Computed values

CN3Ta4 (Pmm2) by PBEsol → bulk resistivity at room temperature 23.6 μΩ-cm
Al3Fe2Mn (P4/mmm) by r2SCAN → volume 12.2 Å3/atom
CaSb2SnO6 (R3) by HLE16 → effective mass of electrons 1.14 m0
D022 Pd3Ta, +2.4% uniaxial strain along [100] by r2SCAN (remark: without LO-TO splitting) → highest optical phonon frequency at Γ 210 cm⁻¹
LaMg (Cmcm), on the lattice of LaIn by r2SCAN → softest optical mode frequency at q = 0 (negative if unstable) 44.96 cm⁻¹
purple plague (AuAl2) (Fm-3m), -1.2% biaxial strain in the (001) plane by HSE06 → calculated Eg 0.00 eV [observed: unstrained AuAl2 (Fm-3m): band gap = 0 eV (a metal, no gap)]
AuInSn (P42/mmc) by PET-MAD-S 1.6 (machine-learned potential) → E_f -0.18 eV atom⁻¹
La2NiPtZn (Cm) by HSE06 → D(E) averaged from about 0.4 eV below to about 0.4 eV above EF 0.525 states/eV per atom, highest zone-center phonon frequency of the computed cell 162.8 cm⁻¹